First-principles data

We ran r2SCAN meta-GGA on an O atom (bonded to 1 In and 2 Ga; 3.44 Å from the defect) at interstitial H (charge -1; as a hydroxyl; nearest metals Ga at 2.4 Å, Ga at 2.5 Å, Ga at 2.5 Å, In at 2.9 Å and Ga at 3.2 Å) in non-crystalline In-Ga oxide of metal composition In:Ga = 1:2 (remark: such values missed their lab check; a learned potential made the glass; metals trap two of the electrons, and in HSE06 such forms are almost never as stable as charge +1) and found that its electric quadrupole coupling constant C_Q of the O-17 nucleus is 6.13 MHz and its asymmetry η$_Q$ of the quadrupole coupling tensor is 0.54. When an O atom (bonded to 3 In and 1 Zn at 1.96 to 2.37 Å) in amorphous In-Zn oxide (In:Zn = 2:1) (defect-free, quenched sample 6) is calculated with r2SCAN meta-GGA (remark: such values missed their lab check; a learned potential made the glass), the electric quadrupole coupling constant C_Q of the O-17 nucleus is 4.03 MHz and the asymmetry η$_Q$ of the quadrupole coupling tensor is 0.21. We ran HSE06 hybrid DFT on Ge on Hf's site near the interface of monoclinic HfO2(001) on amorphous SiO2 (0.5 Å into monoclinic HfO$_2$ from interface 2, site bonded to 7 O) (remark: one site in one model; shallow levels aren't counted) and found that its lowest-formation-energy charge state at the VBM of monoclinic HfO$_2$ is 2 e and its stable q for E$_F$ = CBM of monoclinic HfO$_2$ is -2 e. When the reaction O-Zr(C5H5)(NMe2)(OH)* + H2O → O-Zr(C5H5)(OH)2* + HNMe2 (co-reactant's ligand exchange; following O-H* + ZrCp(NMe2)3 → O-Zr(C5H5)(NMe2)2* + HNMe2 and then O-Zr(C5H5)(NMe2)2* + H2O → O-Zr(C5H5)(NMe2)(OH)* + HNMe2; the grafted Zr is bonded to one O of the surface) on SiO$_2$(101) (α-cristobalite, 4.9 single silanols/nm²) (cell area 1.63 nm²) is calculated with HSE06-D3(BJ)//r2SCAN+rVV10 with a ωB97M-V cluster correction (remark: not checked against measurements), the energy change on reactant adsorption (adsorbed minus separated) is -0.71 eV, the energy of reaction ΔE$_r$ (reactants and products both separated) is -0.55 eV, the E(adsorbed products before desorption) − E(separated reactants) is -1.41 eV and the desorption energy of the gaseous byproduct is 0.86 eV. We ran RPBE on r2SCAN geometries on one impact of a neutral 15 eV Ar atom on Cl/Si$_{0.5}$Ge$_{0.5}$(100)-(2×1) at a coverage of 1 Cl per dimer atom (incident normally, aim point 0.1 Å from the uppermost atom, Cl, path passing Cl 2.0 Å above the top at 0.10 Å and Ge at the top at 0.75 Å, slab at 0 K, at the instant the projectile feels the largest force) (remark: not checked against measurements; one trajectory, not a mean) and found that its potential energy referenced to the undisturbed surface and a distant projectile is 8.63 eV. We ran HSE06 on r2SCAN geometries on a Ga atom (with a share of the trapped electrons; neighbours O at 1.87, 1.89 and 1.91 Å; nearest metal In at 2.74 Å; 1.62 Å from the defect) at an O vacancy (charge 0; the missing O was bonded to 1 In and 2 Ga; nearest metals Ga at 1.6 Å, Ga at 2.1 Å, In at 2.2 Å, Ga at 3.0 Å and Ga at 3.3 Å) in non-crystalline In-Ga oxide of metal composition In:Ga = 1:5 (remark: such values missed their lab check; a learned potential made the glass) and found that its nuclear quadrupole coupling constant C_Q of ⁷¹Ga is 24.6 MHz and its asymmetry η$_Q$ of the quadrupole coupling tensor is 0.14. When the reaction Si$_2$H$_6$* → 2 SiH$_3$* on Co/Si-terminated CoSi(100) precovered with 4.3 PF$_3$ per nm² (supercell area of 1.17 nm²) is calculated with harmonic transition-state theory on rev-vdW-DF2 (remark: this method missed its lab check on clean surfaces' barriers; the barrier may be too high, as the path starts above the reactants' lowest state; a lower path, on which other bonds change too, may exist), the log10 k$_{fwd}$ (s⁻¹) at 200 °C is -7.5, the log10 k$_{fwd}$ (s⁻¹) at 300 °C is -4.2, the log10 k$_{fwd}$ (s⁻¹) at 400 °C is -1.9, the log10(k$_{rev}$/s⁻¹) at 300 °C, per site at unit coverages is -9.9 and the log₁₀ of the reaction probability per gas-surface collision at 300 °C, without blocking by the layer is -11.5. When a Ga atom (bonded to 3 C, and to 3 Co of the surface) of intact adsorbed GaEt3 on bare Co(0001) (coverage 1.19 per nm²) is calculated with PBEsol ΔSCF on r2SCAN+rVV10 geometries (remark: not checked against measurements; at best metastable, as a reacted form is lower), the ΔBE Ga 2p3/2 + φ (ref. Ga bonded to 3 C in gaseous GaEt3, φ of the adsorbate-free surface) is -1.97 eV. We ran r2SCAN+rVV10 on the reaction O-ZnEt* + H2O → O-Zn(OH)* + C2H6 (co-reactant's ligand exchange; following O-H* + ZnEt2 → O-ZnEt* + C2H6; the grafted Zn is bonded to one O and two OH of the surface) on hydroxylated α-Al$_2$O$_3$(0001) slab carrying 15.3 bridging OH groups per square nanometre (cell area 1.37 nm²) (remark: not checked against measurements; the reference surface relaxed to a lower form) and found that its energy change on reactant adsorption (adsorbed minus separated) is -0.67 eV, its energy of reaction ΔE$_r$ (reactants and products both separated) is -0.57 eV, its E(adsorbed products before desorption) − E(separated reactants) is -0.86 eV and its desorption energy of the gaseous byproduct is 0.29 eV. We ran HISS on Au on Ti's site in tetragonal SrTiO3 (I4/mcm) (net spin 0 μB at charge +1 and 1 μB at charge 0) (remark: one charge is never the lowest (negative U); depends on the cell's size; may include a distortion of the host itself; such values missed their lab check) and found that its PL band width W(0 K) for hole capture by the 0 state is 0.61 eV. When Mo substituted for Si at the (113) twin boundary in TiSi$_2$ (C54 structure) (coverage of 1.4 solute atoms per nm², with c the longest axis and a the shortest) is calculated with LAK + Landauer transport (remark: the same calculation in r2SCAN missed its lab check on pure metals' clean boundaries; may not be converged), the change in specific resistance relative to the clean grain boundary is 0.060 fΩ m², the AR is 1.72 fΩ m², the mean reflection coefficient for electrons is 51.1 % and the Landauer–Büttiker conductance per unit area is 0.2960 ×10¹⁵ S/m². When the reaction O(g) → O(surface) on 4H-SiC(000-1), with one H on each top C atom, after adsorbing 2.0 O per nm² (0.98 nm² cell) is calculated with r2SCAN+rVV10 (remark: this method missed its lab check on metals; a rebuilt layer, which a real surface needn't reach; on the hexagonally stacked one of this polytype's two terraces), the avg. reaction energy, zero to current coverage is -4.95 eV. We ran optB88-vdW//rev-vdW-DF2 on the reaction MoF5* + Si* → MoF4* + SiF* on Mo/Si-terminated tetragonal MoSi2(110) (remark: this method puts whole depositions too far uphill) and found that its reaction energy with each species adsorbed separately is -0.72 eV. When CH$_3$CH(CH$_3$)OH* → CH$_3$CH(CH$_2$)OH* + H* on Ru(0001) already carrying 9.8 × 10¹⁴ O adatoms/cm² (supercell area of 1.02 nm²) is calculated with harmonic transition-state theory on r2SCAN+rVV10//rev-vdW-DF2 (remark: the same calculation in rev-vdW-DF2 missed its lab check on clean surfaces' barriers; the barrier may be too high, as the path starts above the reactants' lowest state; any barrier to entering the layer is left out; may be too fast, as any rise to the separated fragments isn't counted), the log₁₀ of the reaction probability per gas-surface collision at 300 °C, without blocking by the layer is -0.3. When an O atom (neighbours Zn at 1.87 Å (which has 4 O), In at 2.04 Å (5 O), In at 2.16 Å (6 O); 2.88 Å from the defect) at an O vacancy holding one H (charge -1; as H on metal; the missing O was bonded to 3 In and 1 Ga; nearest metals In at 2.2 Å, In at 2.6 Å, Ga at 2.7 Å, In at 2.8 Å and In at 3.3 Å) in amorphous oxide with a metal composition of In:Ga:Zn = 5:1:6 is calculated with HSE06 on r2SCAN geometries (remark: such values missed their lab check; a learned potential made the glass; it may ionize in a larger cell; metals trap two of the electrons, and in HSE06 such forms are almost never as stable as charge +1; the sign means little, as η is near 1), the electric quadrupole coupling constant C_Q of the O-17 nucleus is 3.57 MHz and the asymmetry η$_Q$ of the quadrupole coupling tensor is 0.96. When a selenium-for-oxygen substitution in beta-gallium oxide (O sublattice position coordinated by 4 Ga atoms, mean separation 2.01 Å, total spin magnetization 1 μB (charge state +5), 0 μB (charge state +4)) is calculated with r2SCAN meta-GGA (remark: it has rearranged away from the named sites; one charge is never the lowest (negative U); an unsure charge correction; one charge would lose its carrier to a band; from an extrapolated curve; such values missed their lab check), the reorganisation energy λ for q = +5, starting at the q = +4 equilibrium geometry is 1.05 eV and the Huang–Rhys factor on the q = +5 potential energy surface, starting from the q = +4 structure is 31. We ran HSE06 on r2SCAN geometries on an O atom (bonded to 2 In and 2 Zn; 2.73 Å from the defect) at an O vacancy holding one H (charge -1; as H on metal; the missing O was bonded to 1 In, 1 Ga and 1 Zn; nearest metals Ga at 1.5 Å, Zn at 1.7 Å, In at 2.3 Å, Zn at 3.0 Å and Zn at 3.3 Å) in low-density non-crystalline InGaZnO$_4$ (mass density 5.24 g/cm³) (remark: such values missed their lab check; a learned potential made the glass; it may ionize in a larger cell; metals trap two of the electrons, and in HSE06 such forms are almost never as stable as charge +1; the sign means little, as η is near 1) and found that its electric quadrupole coupling constant C_Q of the O-17 nucleus is -2.19 MHz. When a silicon-for-hafnium substitution adjacent to a tantalum-for-hafnium substitution in m-hafnium oxide (charge 0, spin 1/2, about C1 symmetry, nucleus: O with 1 Ta at 2.04 Å and 2 Hf at 2.10 to 2.14 Å, 2.77 Å from the atom with the most spin) is calculated with PBEsol on HSE06 geometries, the ¹⁷O hyperfine coupling (A$_{xx}$ + A$_{yy}$ + A$_{zz}$)/3 is -38.1 MHz, the ¹⁷O anisotropic hfi parameter (A∥ − a)/2 is -3.08 MHz, the C$_Q$(¹⁷O) is -1.39 MHz and the spin density integrated over the atom's Voronoi cell is 0.045 electrons. We ran transition-state theory with Eckart tunneling on PW6B95-D3(BJ)//ωB97X-D3(BJ) on the gas-phase protolysis WOF4 + (CH3)3CNH2 → WO((CH3)3CNH)F3 + HF (remark: the same calculation in ωB97M-V missed its lab check on rates) and found that its log10 k at 100 °C (high-pressure limit, k in cm³ molecule⁻¹ s⁻¹) is -17.5, its log10 k at 200 °C (high-pressure limit, k in cm³ molecule⁻¹ s⁻¹) is -16.8, its log10 k at 300 °C (high-pressure limit, k in cm³ molecule⁻¹ s⁻¹) is -16.3 and its log10 k at 400 °C (high-pressure limit, k in cm³ molecule⁻¹ s⁻¹) is -16.0. We ran r2SCAN meta-GGA on an unsaturated bond on a Ga atom bonded to three N atoms, close to the interface of SiO$_2$ on the polar faces of Al$_{0.25}$Ga$_{0.75}$N (0.6 Å into the Al0.25Ga0.75N from interface 1, the metal face, (0001), of Al0.25Ga0.75N against SiO2, total charge 0, reaction: among the atoms of Ga-H + H′2, a step that breaks Ga-H and H-H and forms Ga-O and H-H) (remark: one path at one site in one model; the H2 is bound to the site; the products have a lower arrangement; not checked against measurements) and found that its final-state energy relative to the isolated neutral passivated site and gas-phase H$_2$ is 0.23 eV. When the gas-phase protolysis Ti(N(CH3)2)2Cl2 + N2H4 → Ti(N(CH3)2)2(NH2NH)Cl + HCl is calculated with ωB97X-D3(BJ), the r_Ti–N (new bond in product 1) is 1.88 Å, the Mayer bond index for the Ti-N bond formed in the first product is 1.21, the Hirshfeld atomic charge of titanium in product 1 is 0.45 e, the d(H–Cl) of the new bond in the second product is 1.28 Å and the MBO of the newly formed H–Cl bond in product 2 is 0.99. When the reaction Cu(hfac)* → Cu(CF3C(O)CC(CF3)O)* + H* on Al/Cu-terminated η2-CuAl(001) (axes b < c < a) (hfac: hexafluoroacetylacetonate) is calculated with RPBE//rev-vdW-DF2 (remark: the barrier may be too low, as DFT didn't follow the whole path; a much lower path may exist), the activation energy from the adsorbed reactant is 1.45 eV. We ran rev-vdW-DF2//r2SCAN+rVV10 on the removal of one surface atom as Zr(g) on initially bare ZrN(100), after replacing 7.2 N per nm² by O (0.84 nm² cell) (remark: not checked against measurements; an upper bound) and found that its E$_{removal}$ (easiest site found, any ligands from the surface) is 7.33 eV. We ran LAK on r2SCAN geometries on 3C-SiC (F-43m) with Zn on 6.25% of the C sites (3.0×10²¹ cm⁻³) (periodic array of neutral dopants, at the undoped r2SCAN lattice, no spin-orbit coupling) (remark: not checked against measurements; one dopant per cell can't show mixed charge states) and found that its number of delocalized host-band carriers per dopant atom is 0.00.